amorphous Si3N4 with 4.3 F and 4.3 NH per nm², band of the N-H stretch of hydrogen-bonded NH bonded to two Si (2 modes per cell), slab model with a cell area of 1.2 nm²
functional: DFT-PBEsol
remark: such values missed their lab check in r2SCAN+rVV10; one small patch, and a learned potential made the glass
harmonic wavenumber (intensity-weighted mean): 3432 cm-1